First-principles data

Task: estimate the PBE0-D3(BJ)//ωB97X-D3(BJ) result for gaseous AsMe2Ph (name: dimethyl(phenyl)arsine) (remark: not checked against measurements).
Answer: IE_v 8.46 eV and AIE 7.53 eV

Task: estimate the ωB97M-V//ωB97X-D3(BJ) result for gaseous B(allyl)Me2 (name: (allyl)dimethylborane) (remark: not checked against measurements).
Answer: IE_v 9.19 eV and AIE 8.60 eV

Task: estimate the CCSD(T)//ωB97X-D3(BJ) result for gaseous HfOF (name: fluorooxohafnium) (remark: not checked against measurements).
Answer: IE_v 7.80 eV, AIE 7.74 eV, electron affinity (vertical) 1.97 eV, electron affinity E(optimized neutral) − E(optimized anion) 2.03 eV and VDE (anion) 2.07 eV

Task: estimate the PBE0-D3(BJ)//ωB97X-D3(BJ) result for gaseous Zn(nPr) (name: propylzinc) (remark: not checked against measurements).
Answer: IE_v 6.97 eV, AIE 6.85 eV, electron affinity (vertical) 0.60 eV, electron affinity E(optimized neutral) − E(optimized anion) 0.76 eV and VDE (anion) 0.79 eV

Q: What does PBE0-D3(BJ)//ωB97X-D3(BJ) give for gaseous PF4 (name: phosphorus tetrafluoride) (remark: not checked against measurements)?
A: The IE_v is 10.80 eV, the AIE is 7.71 eV, the electron affinity (vertical) is 1.47 eV, the electron affinity E(optimized neutral) − E(optimized anion) is 2.87 eV and the VDE (anion) is 4.16 eV.

Q: What does ωB97M-V//ωB97X-D3(BJ) give for gaseous Al(NMe2) (name: (dimethylamido)aluminium)?
A: The IE_v is 8.29 eV.

Task: estimate the r²SCAN-D4//ωB97X-D3(BJ) result for gaseous AlHI (name: hydridoiodoaluminium) (remark: not checked against measurements).
Answer: IE_v 8.03 eV, electron affinity (vertical) 1.12 eV, electron affinity E(optimized neutral) − E(optimized anion) 1.66 eV and VDE (anion) 2.00 eV

Task: estimate the B2GP-PLYP-D3(BJ)//ωB97X-D3(BJ) result for gaseous SnFBr2 (name: dibromofluorotin) (remark: not checked against measurements).
Answer: IE_v 9.51 eV, AIE 8.67 eV, electron affinity (vertical) 3.36 eV, electron affinity E(optimized neutral) − E(optimized anion) 4.07 eV and VDE (anion) 4.45 eV

Q: What does CCSD(T)//ωB97X-D3(BJ) give for gaseous SnF4 (name: tin tetrafluoride) (remark: not checked against measurements)?
A: The IE_v is 15.66 eV, the AIE is 14.36 eV, the electron affinity (vertical) is 1.42 eV, the electron affinity E(optimized neutral) − E(optimized anion) is 2.32 eV and the VDE (anion) is 3.95 eV.

Q: What does ωB97M-V//ωB97X-D3(BJ) give for gaseous PtCl2(CO)2 (name: dicarbonyldichloroplatinum) (remark: not checked against measurements)?
A: The IE_v is 10.23 eV, the AIE is 9.71 eV, the electron affinity (vertical) is 1.07 eV, the electron affinity E(optimized neutral) − E(optimized anion) is 1.79 eV and the VDE (anion) is 2.87 eV.

Task: estimate the r²SCAN-D4//ωB97X-D3(BJ) result for gaseous PH2(OH) (name: hydroxyphosphine) (remark: not checked against measurements).
Answer: IE_v 9.77 eV and AIE 8.97 eV

Task: estimate the PBE0-D3(BJ)//ωB97X-D3(BJ) result for gaseous HfCl3(Me-amd) (name: trichloro(N,N'-dimethylacetamidinato)hafnium) (remark: not checked against measurements).
Answer: IE_v 8.51 eV, AIE 8.13 eV, electron affinity (vertical) 0.19 eV, electron affinity E(optimized neutral) − E(optimized anion) 0.59 eV and VDE (anion) 1.72 eV

Task: estimate the r²SCAN-D4//ωB97X-D3(BJ) result for gaseous SbBr2 (name: antimony dibromide) (remark: not checked against measurements).
Answer: IE_v 8.12 eV, AIE 8.10 eV and electron affinity (vertical) 1.60 eV

Task: estimate the B2GP-PLYP-D3(BJ)//ωB97X-D3(BJ) result for gaseous Al(NCO)2 (name: bis(isocyanato)aluminium) (remark: not checked against measurements).
Answer: IE_v 8.65 eV, AIE 7.58 eV, electron affinity (vertical) 1.75 eV, electron affinity E(optimized neutral) − E(optimized anion) 2.31 eV and VDE (anion) 2.86 eV

Task: estimate the B2GP-PLYP-D3(BJ)//ωB97X-D3(BJ) result for gaseous CH2OMe (name: methoxymethyl radical) (remark: not checked against measurements).
Answer: IE_v 7.60 eV, adiabatic electron affinity (rearranged anion) 1.76 eV and VDE of the rearranged anion 1.80 eV

Task: estimate the r²SCAN-D4//ωB97X-D3(BJ) result for gaseous TaCl (name: tantalum monochloride) (remark: not checked against measurements; includes a large, rough spin-orbit shift; a ground state's spin is unsure).
Answer: IE_v 7.24 eV and AIE 7.16 eV

Task: estimate the PBE0-D3(BJ)//ωB97X-D3(BJ) result for gaseous ZrOCl (name: chlorooxozirconium) (remark: not checked against measurements).
Answer: IE_v 7.30 eV, AIE 7.20 eV, electron affinity (vertical) 1.42 eV, electron affinity E(optimized neutral) − E(optimized anion) 1.48 eV and VDE (anion) 1.55 eV

Q: What does PBE0-D3(BJ)//ωB97X-D3(BJ) give for gaseous LaMe3 (name: trimethyllanthanum) (remark: not checked against measurements)?
A: The IE_v is 7.85 eV, the AIE is 7.22 eV, the electron affinity (vertical) is 0.67 eV, the electron affinity E(optimized neutral) − E(optimized anion) is 0.69 eV and the VDE (anion) is 0.77 eV.

Q: What does ωB97M-V//ωB97X-D3(BJ) give for gaseous SiBr(OMe)3 (name: bromotrimethoxysilane) (remark: not checked against measurements)?
A: The IE_v is 10.53 eV and the AIE is 9.83 eV.

Q: What does B2GP-PLYP-D3(BJ)//ωB97X-D3(BJ) give for gaseous IrF3(OH) (name: trifluoro(hydroxo)iridium) (remark: not checked against measurements; includes a large, rough spin-orbit shift)?
A: The IE_v is 11.82 eV.

Q: What does ωB97M-V//ωB97X-D3(BJ) give for gaseous Mo(C2H4)(CO)2 (name: dicarbonyl(ethylene)molybdenum) (remark: not checked against measurements)?
A: The IE_v is 7.34 eV, the electron affinity (vertical) is 0.84 eV, the electron affinity E(optimized neutral) − E(optimized anion) is 0.97 eV and the VDE (anion) is 1.62 eV.

Task: estimate the r²SCAN-D4//ωB97X-D3(BJ) result for gaseous CF3SO3H (name: trifluoromethanesulfonic acid) (remark: this method's mean absolute error is over its lab check's limit).
Answer: IE_v 12.02 eV

Q: What does B2GP-PLYP-D3(BJ)//ωB97X-D3(BJ) give for gaseous InMe(OSiH3) (name: methyl(siloxo)indium) (remark: not checked against measurements)?
A: The IE_v is 7.80 eV, the AIE is 6.71 eV, the electron affinity (vertical) is 1.59 eV, the electron affinity E(optimized neutral) − E(optimized anion) is 2.00 eV and the VDE (anion) is 2.33 eV.

Task: estimate the PBE0-D3(BJ)//ωB97X-D3(BJ) result for gaseous SiBr(NMe2)2 (name: bromobis(dimethylamido)silicon) (remark: not checked against measurements).
Answer: IE_v 7.14 eV, AIE 5.87 eV, electron affinity (vertical) 0.70 eV, electron affinity E(optimized neutral) − E(optimized anion) 1.63 eV and VDE (anion) 2.60 eV